First-principles data

When the reaction GeH3SiH3(g) + H* → SiH3* + GeH4(g) (exchange with a surface group; the molecule's Si atom gives one of its own H atoms to the leaving group, and takes the surface's) at a surface Si atom on H-covered Si(110) (1.25 nm² cell) is calculated with r2SCAN+rVV10, the Si-Si distance at the transition state (a bond that the reaction forms) is 3.26 Å, the TS bond length of the new Si-H bond is 2.35 Å, the TS bond length of the new H-Ge bond is 1.69 Å, the saddle-point distance R(Si···Ge) of the bond broken in the reaction is 2.86 Å, the Si-H distance at the transition state (a bond that the reaction breaks, shorter of two) is 1.51 Å and the Si-H distance at the transition state (a bond that the reaction breaks, longer of two) is 1.66 Å.